r²SCAN + spin-orbit coupling predicts that orthorhombic B4CrY (space group Pbam) has a magnetic anisotropy constant of 0.017 MJ/m³ and a magnetic anisotropy energy of 0.0064 meV per magnetic atom.

r2SCAN meta-GGA gives cubic Au3LaO12Sc4 (space group Im-3) a field gradient Vzz (Au) of 8.01 ×10²¹ V/m², a field gradient's asymmetry (Au) of 0.99, a quadrupole coupling size (Au) of 106 MHz and a highest NQR line (Au) of 61.0 MHz.

r²SCAN + spin-orbit coupling gives trigonal BaIrO6Ti (space group P312) an orbital moments (spins along [−0.13 0 1], Ir) of -0.027 μB, an orbital moments (spins along [−0.13 0 1], O) of 0.015 μB, an orbital moments (spins along [1 0 0.10], Ir) of -0.021 μB and an orbital moments (spins along [1 0 0.10], O) of 0.011 μB.

r2SCAN meta-GGA gives tetragonal CaGaSr3 (space group P4_2/mnm) a quadrupole coupling size (Ga) of 13.8 MHz and a highest NQR line (Ga) of 7.30 MHz.

r²SCAN with HSE06 band edges gives the O vacancy in orthorhombic Cd2O3Zn (space group Imm2) (2b site (0, 0.5, 0.72), under growth conditions most favorable to the defect) (remark: further charges may be stable) a formation energy with Fermi level in mid gap of -0.81 eV.

r²SCAN+rVV10 shifted to the HSE06 gap gives CsAg5Cl8 (space group P-1) a direct absorption at 589 nm of 13 per μm.

r2SCAN meta-GGA predicts that orthorhombic MoTi3Zn (space group Cmcm) has an electrons outside the atoms per formula unit of 0.13.

r²SCAN+rVV10 shifted to the HSE06 gap gives triclinic C12H11BrN2O2 (space group P-1) a Abbe number of 12.